Calculated properties

compound	case	theory	remark	harmonic wavenumber [cm-1]
α-cristobalite SiO<sub>2</sub>(101) surface with 4.9 single silanol groups per nm²	band of the bend of OH bonded to Si (mixed with the Si-O stretch of OH bonded to Si; motion of the slab's own bonds; the lower in wavenumber of 2 such; one mode per cell) at the reacting site after the step O-SiMe3* + Sn(NMe2)4 → O-Sn(NMe2)3* + SiMe3(NMe2) (earlier: SiMe3(NMe2) binds at O-H and loses NMe2 as HNMe2), 1.6 nm² surface cell	GGA-PBEsol	such values missed their lab check in r2SCAN+rVV10; the product may have lower forms	984